{"compound": "Ru2Pt", "space_group": "R32", "system": "Au substituting for Ru (next to 6 Pt and 6 Ru), 1 in 16", "method": "rSCAN", "D(E) averaged from about 0.4 eV below to about 0.4 eV above E_F [states/eV per atom]": 1.147}